Simulation summary

According to r2SCAN+rVV10, BaInGeF (P4/nmm) has a rms displacement at 298 K (F, c) of 0.131 Å and a rms displacement at 298 K (F, perpendicular to c) of 0.120 Å.